Relaxed structures from a DFT study of O on N's site next to Zr on Al's site in AlN (P63mc)

They can include metastable forms, forms that only their symmetry keeps from distorting, and reference structures, such as a clean host or a free molecule. Many lattices were held, and may come from another functional. Learned potentials proposed many of the starting structures, and made any amorphous part.

A supercell with the defect (79 Al, 79 N, 1 O and 1 Zr atoms, charge +1, net moment 1 μB), relaxed in HSE06:
160
Lattice="-12.4285 0 0 6.2142 -5.3817 9.9579 -1.5536 13.4542 0" pbc="T T T"
Al -12.489 1.9 0.014
Al -9.262 1.898 0.014
Al -7.749 4.509 0.007
Al -4.663 4.48 0.005
Al -1.569 4.514 0
Al -12.431 7.184 -0.001
Al -9.306 7.163 0.01
Al -6.209 7.177 0.01
Al -3.125 7.161 0.01
Al -10.835 9.81 0.011
Al -1.595 9.811 0.012
Al -7.756 9.86 0.006
Al -4.671 9.862 0.008
Al -9.248 12.548 0.019
Al -3.181 12.55 0.018
Al -6.214 12.56 0.01
N -7.764 -0.9 1.906
N -4.66 -0.894 1.908
N -1.557 -0.899 1.906
N -9.334 1.795 1.879
N -6.22 1.789 1.892
N -3.101 1.792 1.892
N 0.013 1.796 1.879
N -10.876 4.488 1.894
N -7.768 4.486 1.909
N -4.661 4.482 1.908
N -1.552 4.484 1.897
N -9.315 7.17 1.913
N -6.213 7.175 1.918
N -3.114 7.168 1.914
N -0.001 7.179 1.897
N -10.868 9.858 1.902
N -7.762 9.866 1.914
N -4.665 9.866 1.915
N -1.561 9.858 1.902
N -10.875 -0.902 1.961
Al -10.875 0.887 2.506
Al -7.771 0.895 2.49
Al -4.66 0.9 2.489
Al -1.55 0.896 2.49
Al -9.328 3.597 2.492
Al -6.214 3.583 2.487
Al -3.103 3.587 2.486
Al 0.003 3.598 2.495
Al -10.878 6.282 2.487
Al -7.762 6.279 2.507
Al -4.665 6.275 2.506
Al -1.552 6.279 2.488
Al -9.317 8.967 2.495
Al -6.214 8.965 2.508
Al -3.112 8.965 2.495
Al 0 8.971 2.492
Al -10.875 11.65 2.503
Al -7.763 11.661 2.499
Al -4.664 11.661 2.5
Al -1.553 11.65 2.503
N -9.316 -1.796 4.4
N -6.214 -1.786 4.396
N -3.107 -1.786 4.396
N -0.006 -1.797 4.4
N -7.774 0.903 4.385
N -4.66 0.903 4.388
N -1.547 0.902 4.384
N 1.552 0.907 4.397
N -9.327 3.586 4.384
N -6.215 3.582 4.383
N -3.101 3.586 4.383
N 0 3.588 4.388
N -7.762 6.281 4.423
N -4.668 6.28 4.423
N -1.55 6.276 4.384
N 1.549 6.276 4.384
N -9.323 8.973 4.392
N -6.214 8.966 4.433
N -3.105 8.972 4.393
N 0 8.972 4.391
Al -7.772 -0.889 4.979
Al -4.66 -0.887 4.978
Al -1.549 -0.889 4.979
Al 1.553 -0.896 4.972
Al -9.326 1.796 4.985
Al -6.216 1.792 4.978
Al -3.102 1.794 4.976
Al 0.001 1.799 4.987
Al -7.77 4.468 4.967
Al -4.658 4.466 4.966
Al -1.552 4.484 4.978
Al 1.551 4.485 4.98
Al -9.336 7.179 4.966
Al -6.214 7.171 5.013
Al -3.093 7.178 4.966
Al 0 7.176 4.974
Al -7.783 9.879 4.969
Al -4.646 9.879 4.969
Al -1.551 9.868 4.983
Al 1.55 9.868 4.983
N -6.231 -3.566 6.878
N -3.091 -3.567 6.878
N 0 -3.587 6.886
N 3.106 -3.586 6.886
N -7.776 -0.885 6.877
N -4.66 -0.889 6.879
N -1.545 -0.887 6.877
N 1.552 -0.897 6.876
N -6.216 1.793 6.879
N -3.101 1.788 6.875
N 0.002 1.798 6.883
N 3.101 1.79 6.88
N -7.775 4.458 6.861
N -4.655 4.457 6.861
N -1.552 4.484 6.88
N 1.553 4.486 6.88
N -9.346 7.184 6.859
N -3.083 7.182 6.859
N 0 7.18 6.871
N -6.215 7.188 7.013
Al -7.843 6.233 7.418
Al -4.587 6.232 7.418
Al -6.214 9.051 7.368
Al -6.224 -1.761 7.457
Al -3.096 -1.761 7.459
Al 0.003 -1.79 7.466
Al 3.103 -1.787 7.464
Al -7.774 0.907 7.469
Al -4.658 0.908 7.466
Al -1.546 0.903 7.472
Al 1.55 0.894 7.471
Al -6.215 3.586 7.463
Al -3.094 3.574 7.469
Al 0.001 3.587 7.475
Al 3.094 3.575 7.473
Al -1.538 6.276 7.466
Al 1.538 6.277 7.466
Al -3.1 8.967 7.456
Al 0 8.969 7.465
Al 3.099 8.969 7.456
O -4.662 -4.148 9.273
N -4.465 6.18 9.31
N 4.464 6.181 9.309
N -1.588 -4.491 9.367
N 1.554 -4.485 9.368
N 4.694 -4.488 9.366
N -0.003 -1.798 9.371
N 3.109 -1.792 9.368
N -6.226 -1.742 9.357
N -3.095 -1.742 9.362
N -4.659 0.917 9.368
N -1.541 0.902 9.373
N 1.546 0.885 9.374
N 4.654 0.915 9.371
N -6.215 3.606 9.368
N -3.079 3.557 9.371
N 0.002 3.583 9.375
N 3.078 3.556 9.373
N -1.518 6.274 9.367
N 1.519 6.275 9.367
Zr -6.214 7.147 9.707
Al 0.002 -3.586 9.954
Al 3.104 -3.582 9.954
Al -4.662 -0.864 9.956
